Task: estimate the HSEsol result for Li3CrH6 (C2/m).
Answer: V/N 8 Å³ per atom

Task: estimate the LAK result for TiRu2Si (Fm-3m) (+1% uniaxial strain along [110]).
Answer: V/N 14 Å³ per atom